Simulation summary

the intermediate in the aqueous cleavage of the Si-O bond of Si(C2H5)(OH)2-OSiH3 (a cluster model of a low-k film or a silane's monolayer) by OH⁻, 3 further explicit waters, etchant at 1 mol/L, associative path; at this point: adduct; ωB97M-V/SMD//B3LYP-D4; Si-O Wiberg bond order (bond to the leaving group): 0.47; intrinsic atomic orbital charge on the central Si: 1.75 e; intrinsic atomic orbital charge on the leaving O: -1.02 e
gas-phase dissociation SiH(NsBu2) → SiH + NsBu2; ωB97M-V//ωB97X-D3(BJ) (remark: not checked against measurements); bond dissociation energy at 0 K: 4.01 eV
amorphous Ta2O5 (4.7 OH/nm²) after dissociative adsorption of MoCl5 to MoCl4* and Cl* (one surface O transferred to Mo in the relaxed product), reaction MoOCl4* + H2 → MoHCl4(OH)*, at a gas pressure of 10 Pa, in a 1.27 nm² simulation cell; transition-state theory on optB88-vdW//r²SCAN+rVV10 (remark: not checked against measurements; a higher saddle may lie on the way; one patch of a glass that a learned potential made; the precursor's own reaction is doubtful; the reference surface relaxed to a lower form; the slab has a lower form; with estimated vibrations); log10 of the rate constant of the reaction from the adsorbed state in s⁻¹ (250 °C): -8.5
hydroxylated MgO(111), with 13.1 bridging OH per nm², gain peak (mostly the antisymmetric C-H stretch of CH3 bonded to Si) in the infrared difference spectrum (after less before, reacting groups only, field normal to the surface, 20 cm-1 line width) of the step O-H* + SiMe3(NMe2) → O-SiMe3* + HNMe2, 0.9 nm² supercell; r²SCAN+rVV10 (remark: such values missed their lab check in r2SCAN+rVV10; the product may have lower forms); harmonic wavenumber: 3078 cm-1
Ge-substituted Pca2₁ Hf0.5Zr0.5O2, 3.12% of cation sites, cell relaxed to zero stress, single Zr16Hf15GeO64 SQS, lowest-energy polarization inversion path found with no imposed uniformity, 32 f.u.; r²SCAN+rVV10 (remark: not checked against measurements); switching barrier: 32.5 meV per formula unit
hexagonal LiPt3B [P-62m, No. 189], r2SCAN-relaxed structure; r²SCAN + SOC; ballistic conductance per area (across the (0001) plane): 0.885 ×10¹⁵ S/m²; ballistic conductance per area (across the (10-10) plane): 0.313 ×10¹⁵ S/m²; ballistic conductance per area (across the (11-20) plane): 0.304 ×10¹⁵ S/m²; ballistic conductance per area (across the (10-11) plane): 0.837 ×10¹⁵ S/m²
gas-phase reaction TaF4(NMe2) → TaHF4 + MeN=CH2; CCSD(T)//PBE0-D3(BJ) (remark: not checked against measurements; the saddle lies below the separated products); activation enthalpy at 298 K (one step): 188.2 kJ/mol
CuAu-ordered GaAlAs2 [P-4m2], Sb on Al's site, an ordered alloy; r2SCAN; Bader charge of the Sb atom (defect charge +2): 0.60 e; Bader charge of the Sb atom (defect charge +1): 0.60 e; Bader charge of the Sb atom (defect charge 0): 0.60 e
hydrolysis of the Si–O bond of Si(OH)3-OGe(OH)3 (a cluster model of SiGe oxide) in aqueous solution, neat H₂O, associative path, 3 added explicit H₂O; PBE0-D3(BJ)/SMD//B3LYP-D4 (remark: this method missed its lab check); Gibbs energy of the reactant complex relative to the separated reactants (25 °C): -3.8 kJ/mol; Gibbs energy of the first intermediate relative to the separated reactants (adduct, 25 °C): 53.2 kJ/mol; Gibbs energy of the second transition state relative to the separated reactants (2 H transfers, 25 °C): 71.3 kJ/mol; Gibbs energy of the second intermediate relative to the separated reactants (adduct, 25 °C): 66.9 kJ/mol; Gibbs energy of the third intermediate relative to the separated reactants (adduct, 25 °C): 63.0 kJ/mol; Gibbs energy of the product complex relative to the separated reactants (25 °C): 6.9 kJ/mol
a-HfO2 with an OH site density of 6.7 sites/nm², reaction O-H* + HfI4 → O-HfI3* + HI at a full inhibitor layer of butanethiol (bound by BuSH + OH* → C4H9S* + H2O; 3.3 per nm²), 1.19 nm² surface unit cell; r²SCAN+rVV10 (remark: one patch of a glass that a learned potential made); reacting H-I distance at the transition state: 1.64 Å; reacting Hf-O distance at the transition state: 1.97 Å; reacting O-H distance at the transition state: 1.94 Å; reacting Hf-I distance at the transition state: 3.56 Å
reaction Rh(C2H4)2(Cp)* → Rh(cyclo[CCHCHCHCH])(C2H4)2* + H* on Rh(111); r²SCAN+rVV10//rev-vdW-DF2 (remark: the same calculation in rev-vdW-DF2 missed its lab check; the slab's lower magnetic state isn't used); activation barrier from the adsorbed reactant: 0.61 eV; energy of the transition state relative to the gas-phase reactant: -1.17 eV
solid Ni(C7H14NS2)2 (C7H14NS2 has SMILES CCCCN(CC)C(=S)[S-]), molecular solid, P21/c, 2 f.u. per primitive cell; rev-vdW-DF2 (remark: this method missed its lab check on differences between like compounds; this functional's sublimation energies depend on the pseudopotentials); static sublimation energy (no vibrations): 193.8 kJ/mol; sublimation enthalpy at 298 K: 190.6 kJ/mol; energy to separate the crystal into unrelaxed molecules: 197.6 kJ/mol; energy change of a free molecule on relaxing from its shape in the crystal: -3.8 kJ/mol
reaction SnCl(NH2)2⁺(g) → SnCl(NH2)(g) + NH2⁺(g); ωB97M-V//ωB97X-D3(BJ) (remark: not checked against measurements); dissociation energy at 0 K: 5.02 eV
4H-carborundum [P6_3mc, No. 186], complex formed by O at the C position and P at the Si position, 4H polytype, charge +2, spin 1/2, on the hexagonal site of C and the quasi-cubic site of Si, about Cs symmetry, nucleus: O with 3 Si at 1.84 Å, part of the defect, 2.62 Å from the atom with the most spin; HSE06; net p spin on the atom (in its PAW sphere): 0.046 electrons
a-Al2O3 with Pt(111) top and bottom electrodes, model's 10 Pt atoms bonded to nine Pt and one O in the electrode in a stack; PBEsol on r²SCAN geometries (remark: atoms' shifts narrowly missed their lab check; one small model of the interface); mean initial-state Pt 4f binding-energy shift (relative to the mean line inside the electrode): -0.02 eV; lowest initial-state Pt 4f binding-energy shift (relative to the mean line inside the electrode): -0.11 eV; highest initial-state Pt 4f binding-energy shift (relative to the mean line inside the electrode): 0.18 eV
MoCl_ads on molybdenum (321); r²SCAN+rVV10//rev-vdW-DF2 (remark: the same calculation in rev-vdW-DF2 missed its lab check; some starts fell apart, so it may be short-lived); formation energy (against Mo(s), HCl(g) and H2(g)): -2.00 eV